Calculated properties

When In4PN2Sb (space group Pm, #6) is calculated with SCAN (remark: doubtful: it includes the strain energy of another functional's geometry), the energy of mixing from In4N3Sb and In4P3Sb in the Pmm2 structure is 31.36 meV/atom.